Task: estimate the HSE06 result for triclinic Zn4Sn3GeN8 (P1) (remark: doubtful: it includes the strain energy of another functional's geometry).
Answer: E_mix (ref. ZnGeN2 and ZnSnN2, both Pna21) 9.757 meV/atom